First-principles data

When Nb5Ta3Al8Sr16O48 (space group P4/mmm) is calculated with HSE06 hybrid DFT, the formation energy is -3.13 eV/atom.
When tetragonal zircon bismuth vanadium tetraoxide (space group I4_1/amd) is calculated with r²SCAN+U, the formation energy is -2.04 eV/atom.
When TaTi3HfN5 (space group Imm2) is calculated with r2SCAN meta-GGA, the formation energy is -1.74 eV/atom.
We ran r2SCAN meta-GGA on Bi2SnPbCs2 (space group Pnma) and found that its formation energy is -0.37 eV/atom.